First-principles data

Pd8Sn2Ge(102) slab (space group P4/mmm, #123) by DFT-r2SCAN → work function 4.38 eV